Calculated properties

Task: estimate the a collision-limit estimate on ωB97M(2)//PBE0-D3(BJ) result for the gas-phase reaction Ga(acac) → Ga + acac (acac: acetylacetonato) (remark: not checked against measurements).
Answer: upper-limit estimate of log10(k∞ / s⁻¹) at T = 200 °C -29.3, upper-limit estimate of log10(k∞ / s⁻¹) at T = 300 °C -21.2 and upper-limit estimate of log10(k∞ / s⁻¹) at T = 400 °C -15.5

Task: estimate the LAK on r2SCAN geometries result for an O atom (bonded to 2 In and 1 Ga; 3.47 Å from the defect) at an O vacancy (charge +2; the missing O was bonded to 3 In and 1 Ga; nearest metals Ga at 2.1 Å, In at 2.3 Å, In at 2.4 Å, In at 2.8 Å and Zn at 2.9 Å) in amorphous In-Ga-Zn oxide (In:Ga:Zn = 3:2:1) (remark: such values missed their lab check; a learned potential made the glass; includes a lasting rearrangement of the glass).
Answer: oxygen-17 quadrupolar coupling C_Q 5.21 MHz

Q: What does DD-r2SCAN give for interstitial N in InGaZnO4 (P2/m) (with its cations ordered, in its lowest form at each charge) (remark: the supercell may bias an open shell's anisotropy; not checked against measurements)?
A: The lowest principal elastic dipole moment at charge 0 (positive sign: defect expands the lattice) is 8.9 eV, the middle principal value of the elastic dipole tensor Pij at q = 0 (positive = expands the crystal) is 9.0 eV and the maximum eigenvalue of the elastic dipole tensor Pij for q = 0 (positive = expansive) is 21.3 eV.

Task: estimate the DD-RSH-CAM result for Ag on Cd's site in zinc-blende CdS (F-43m) (remark: a charge may not be stable; less sure for a partly filled d or f shell; a lower state may be missing; this method missed its lab check).
Answer: (+/0) donor level above the valence band 0.61 eV, (+/0) donor level below the conduction band 2.07 eV, (0/-) acceptor level above the valence band 0.78 eV and (0/-) acceptor level below the conduction band 1.90 eV
In experiments on CdS (P63mc), the defect level above the valence band is 260 meV (for Ag, acceptor).

Q: What does r2SCAN ΔSCF on r2SCAN+rVV10 geometries give for a surface O atom (bonded to H and Si, and to Al of the adsorbate; 0.1 Å below the adsorbate-free surface's top heavy atom) beside the adsorbed product of the step O-AlMe2* + NH3 → O-AlMe(NH2)* + CH4 (earlier: AlMe3 monomer binds at O-H and loses Me as CH4) on α-cristobalite SiO2(101) with 4.9 single silanols per nm² (coverage 0.61 per nm²) (remark: its lab check passed, but had no case like this; the product may have lower forms)?
A: The O 1s core ionization energy (relative to the vacuum level of the surface with no adsorbate, calibrated using one experimental peak) is 540.09 eV, the O 1s core-level shift with respect to the substrate line is 2.12 eV, the O 1s CLS in the initial-state approximation, relative to the substrate peak is 1.78 eV and the core-hole screening contribution to the O 1s BE shift relative to the substrate signal is 0.34 eV.

Q: What does HSE06-D3(BJ)//r2SCAN+rVV10 give for the reaction SnH4(g) → SnH3* + H* (dissociative adsorption) at the two atoms of one dimer (bare Si and bare Si) on otherwise H-passivated Si(001)-2×1 surface (2.36 nm² cell) (remark: r2SCAN+rVV10 missed its lab check on barriers; a lower path may exist)?
A: The activation barrier relative to the adsorbed state is 0.00 eV, the ΔETS with reactants at infinite separation as reference is -0.68 eV and the backward reaction barrier is 2.14 eV.

Q: What does optB88-vdW//rev-vdW-DF2 give for MoOCl4* + H* → MoOCl3* + HCl* on Si-terminated tetragonal MoSi2(112) (remark: this method puts whole depositions too far uphill; the surface itself rearranges)?
A: The ΔE of reaction with adsorbates at infinite separation is 0.52 eV.

Q: What does HSE06 (relaxed in HSE06) give for H_i in a-In-Ga-O (In:Ga = 2:1) (180-atom sample no. 7) (remark: a learned potential made the glass; not checked against measurements; the RPA puts such levels lower in energy)?
A: The thermodynamic transition level (+1/-1) below EC (most favorable site per charge state, only hydride configurations at q = -1) is -1.12 eV and the E_CBM − ε(+1/-1), each charge state in its own ground-state site is -0.99 eV.

Q: What does r2SCAN meta-GGA give for o-ZrO2 (Pca2₁, polar) with 1.56% of O sites vacant and uncompensated ((111) film at +2% biaxial strain, Zr32O63 cell) (remark: not checked against measurements)?
A: The mean strain-clamped static permittivity, electronic plus ionic is 28.8, the κ along the surface normal of the film (static, fixed strain) is 27.5, the mean optical dielectric constant is 5.24, the static dielectric constant along the long a axis at fixed strain is 22.8, the static dielectric tensor component ε22 at constant strain is 31.1 and the static dielectric constant parallel to the polarization axis c at constant strain is 32.4.

Q: What does r2SCAN+rVV10 give for a surface Al atom (bonded to 5 O; 0.6 Å below the adsorbate-free surface's top heavy atom) beside reacted ZnEt2 (split into C2H5Zn (on O) and C2H5 (on Al)) on bare alpha-Al2O3 (0001) (coverage 0.73 per nm²) (remark: other products may be lower)?
A: The shortest Al-O bond distance is 1.72 angstrom and the longest Al–O bond length is 2.21 angstrom.

Task: estimate the HSE06 hybrid DFT result for tetragonal (P42/nmc) ZrO2 with La on 3.12% of the cation sites and Nb on 3.12% of the cation sites (stress-free, one quasi-random Zr30LaNbO64 cell) (remark: not checked against measurements).
Answer: shortest pseudocubic lattice parameter 5.089 angstrom, intermediate pseudocubic lattice constant 5.095 angstrom and length of the longest pseudocubic cell edge 5.229 angstrom

Task: estimate the r2SCAN ΔSCF on r2SCAN+rVV10 geometries result for a Cl atom (bonded to Hf of the surface; accepting an H bond from O) of reacted SiMe3Cl (split into C3H9Si (on O) and Cl (on Hf)) on HfO2(-111) (monoclinic, hydroxylated, 2.3 terminal OH nm⁻² + 2.3 bridging OH nm⁻²) (coverage 0.76 per nm²) (remark: not checked against measurements; other products may be lower).
Answer: Cl 2p3/2 core-electron binding energy (CEBE) shift referenced to Cl attached to Si in an isolated Si(CH3)3Cl molecule -2.11 eV, initial-state part of the Cl 2p3/2 shift (relative to Cl bonded to Si in gaseous SiMe3Cl) -0.56 eV and final-state (screening) part of the Cl 2p3/2 shift (relative to Cl bonded to Si in gaseous SiMe3Cl) -1.55 eV

Task: estimate the harmonic transition-state theory on RPBE//rev-vdW-DF2 result for the reaction CH3CH2CH* → CH3CH2C* + H* on Mo(110).
Answer: log10 kf(200 °C) in s⁻¹ 12.8, log10 kf(300 °C) in s⁻¹ 12.9, log10 kf(400 °C) in s⁻¹ 13.0 and log10 of the site-normalized backward rate constant in s⁻¹ at unit coverages, 300 °C 4.9

Task: estimate the r2SCAN-D4//ωB97X-D3(BJ) result for gaseous PtBr(CO)2 (name: bromodicarbonylplatinum) (remark: not checked against measurements).
Answer: vertical ionisation energy (VIE) 8.61 eV, adiabatic ionisation energy 8.42 eV, vertical EA 2.30 eV, electron affinity E(optimized neutral) − E(optimized anion) 3.21 eV and vertical detachment energy (VDE) of the anion 3.73 eV

Q: What does r2SCAN meta-GGA give for Ta (Im-3m) (in uniaxial strain normal to (100), lateral lattice held) (remark: past the first instability in r2SCAN)?
A: The strain energy at 39% tensile strain is 1113.7 meV atom⁻¹, the strain energy at 42% tensile strain is 1230.6 meV atom⁻¹, the strain energy at 45% tensile strain is 1349.2 meV atom⁻¹, the strain energy at 48% tensile strain is 1469.3 meV atom⁻¹, the strain energy at 51% tensile strain is 1590.1 meV atom⁻¹ and the strain energy at 54% tensile strain is 1710.7 meV atom⁻¹.

Task: estimate the r2SCAN-D4//ωB97X-D3(BJ) result for the gas-phase dissociative ionization e⁻ + CH2BrI → CH2Br⁺ + I + 2 e⁻.
Answer: thermochemical threshold at 0 K 10.77 eV

Q: What does r2SCAN+rVV10 give for the coincidence interface of Rh(111) with N-terminated TiN(111) (matched at 16:13 surface cells, rotated by 13.9°, TiN strained by -0.4% and -0.4%) (remark: not checked against measurements; an idealized interface)?
A: The work of cleaving inside the Rh, leaving its interfacial layer attached is 5.19 J m⁻².

Q: What does r2SCAN+rVV10//rev-vdW-DF2 give for Al3Ti(001) surface (I4/mmm, No. 139) (outer planes as cut: AlTi/Al2/AlTi/Al2 at depths of 0.0/2.2/4.3/6.5 Å, axes: 3.8 × 3.8 × 8.6 Å) (remark: not checked against measurements)?
A: The work function φ is 4.17 eV.

Task: estimate the PBEsol ΔSCF on r2SCAN+rVV10 geometries result for an N atom (bonded to H, N and C, and to Cu of the surface) of intact adsorbed MeNHNH2 on bare Cu(111) surface (coverage 1.14 per nm²) (remark: not checked against measurements).
Answer: core-level N 1s binding-energy shift (relative to N bonded to H, N and C in gaseous MeNHNH2, after adding the adsorbate-free surface's work function) 0.06 eV

Task: estimate the r2SCAN+rVV10 result for wurtzite-type GaN with calcium substituted on 16.7% and titanium on 16.7% of the cation sites ((0001) film at -2% biaxial strain, one quasi-random Ga32Ca8Ti8N48 cell) (remark: not checked against measurements).
Answer: open-circuit LA velocity along c, vL^D 7.39 km s⁻¹

Q: What does DFT (PBEsol) give for CaTiO3 perovskite ((001) film at -1% biaxial strain, space group Pm, pseudocubic axes a ≤ b, single domain at 0 K and fixed strain) (remark: the same calculation in r2SCAN+rVV10 missed its lab check; functionals disagree on whether it's polar; seems to include a switch that may be irreversible; the cell is polar, so this may be a frozen ferroelectric's response; r2SCAN+rVV10 overestimates undoped CaTiO3's permittivity)?
A: The out-of-plane εr between E = −1 and +1 MV/cm is 258, the out-of-plane induced polarization at 1 MV/cm (stiffer sense) is 7.55 μC cm⁻² and the energy stored per unit volume at a through-thickness field of 1 MV/cm of the stiffer polarity is 3.32 J/cm³.

Q: What does HSE06 hybrid DFT give for MgGa2 (Pbam, No. 55) (r2SCAN structure, axes c < a < b)?
A: The ρ₀λ product along a (constant mean free path approximation) is 18.5 ×10⁻¹⁶ Ω m², the ρ₀λ product along b (constant mean free path approximation) is 32.4 ×10⁻¹⁶ Ω m², the (ρ₀λ)_c, constant mean free path is 11.7 ×10⁻¹⁶ Ω m² and the resistivity-mean free path product ρλ in the constant-λ approximation (from the orientationally averaged conductivity) is 17.6 ×10⁻¹⁶ Ω m².

Q: What does optB88-vdW//rev-vdW-DF2 give for loss of one H atom from adsorbed CHCCHC to the surface, forming CHCCC* and H*, on Al-terminated CuAl2(001) (θ phase) (remark: not checked against measurements; the surface itself rearranges)?
A: The ΔE of reaction with adsorbates at infinite separation is 0.18 eV.

Task: estimate the B2GP-PLYP-D3(BJ)//ωB97X-D3(BJ) result for cleavage of the HfCl(NH3)–Cl bond in gas-phase HfCl2(NH3) (remark: not checked against measurements).
Answer: bond strength (BDE, 0 K) 4.89 eV

Q: What does r2SCAN+rVV10 give for 3-atom Ag cluster on the Al(111) surface (lowest flat-lying form)?
A: The min. d(Ag–Ag), intracluster is 2.80 angstrom, the min. distance to a surface aluminum atom is 2.61 angstrom, the Hirshfeld net spin population N↑ − N↓ of the cluster is 0.0 Bohr magnetons and the energy to detach the cluster from the support with its shape held frozen (positive if bound) is 5.28 eV.

Task: estimate the RPBE//r2SCAN+rVV10 result for the etch step *RuO2 + *O → RuO3(g) (the Ru is an adatom, and takes O from the terrace) on Ru(0001) at a terrace loading of 8.9 O/nm² (1.01 nm² cell) (remark: not checked against measurements).
Answer: energy barrier 0.49 eV, ETS − E_products(ads) 0.12 eV and overall energy barrier, desorption included (largest energy rise from any state to any later state) 2.34 eV

Q: What does r2SCAN+rVV10 give for initially unpassivated nickel (111) surface with chlorine adsorbed to an areal density of 19.2 atoms/nm² (0.62 nm² cell) (remark: a lower structure may exist; a rebuilt layer, which a real surface needn't reach)?
A: The ⟨q_Bader⟩ before modification, surface Ni sites taking up 2 added Cl is -0.04 e, the mean Bader charge of surface Ni bonded to 2 added Cl, after modification is 0.37 e, the initial mean bond distance to back-bonded Ni neighbors, intact bonds, for surface Ni that takes up 2 added Cl is 2.444 angstrom and the mean Ni–Ni back-bond length after modification, intact back bonds of surface Ni bonded to 2 added Cl is 2.547 angstrom.

Task: estimate the r2SCAN+rVV10 result for HCl adsorbed on GaN(10-10) with one NH2 on each top Ga and one H on each top N (coverage 1.01 per nm², reacted: split into Cl (unbound) and H (on N), 1 Cl-H bond opened) (remark: not checked against measurements; other products may be lower).
Answer: E_ads for reactive adsorption from the gas phase (negative if exothermic) -1.64 eV

Q: What does PBEsol + Boltzmann transport with a constant mean free path give for Mg3Sn (P63/mmc, No. 194) (r2SCAN structure) (remark: the same calculation in r2SCAN missed its lab check; a component's sign depends on the scattering that is assumed)?
A: The ordinary Hall effect (OHE) coefficient in a weak a-axis magnetic field at 295 K (negative for electrons) is -3.35 ×10⁻¹⁰ m³/C, the low-field ordinary RH (295 K, H ∥ c) is -1.39 ×10⁻¹⁰ m³/C and the ordinary Hall effect (OHE) coefficient averaged over orientations at 295 K (weak field, negative for electrons) is -2.69 ×10⁻¹⁰ m³/C.

Task: estimate the r2SCAN+rVV10//rev-vdW-DF2 result for CpH adsorbed on N-terminated ε-TaN(10-11) (remark: the same calculation in rev-vdW-DF2 missed its lab check).
Answer: surface binding energy of the adsorbate, Eb (negative if bound) -3.07 eV and energy of formation from CH4(g) and H2(g) 3.70 eV

Q: What does PBE0-D3(BJ)//ωB97X-D3(BJ) give for the unimolecular decomposition of N2F2 to 2 NF in the gas phase (parent molecule: difluorodiazene) (remark: not checked against measurements)?
A: The bond strength (BDE, 0 K) is 3.74 eV.

Task: estimate the r2SCAN meta-GGA result for the H_{i}–O_{i} pair in bixbyite In2O3 (charge +1, C1 symmetry, atom: the defect's H, with 1 O as neighbours).
Answer: Einstein frequency along the stiffest axis (all other atoms fixed) 2524 cm⁻¹, single-atom vibrational frequency along the axis of intermediate stiffness with all other atoms frozen 1355 cm⁻¹ and Einstein-oscillator wavenumber ν̃_E for one atom vibrating along its axis of smallest force constant in an otherwise rigid lattice 988 cm⁻¹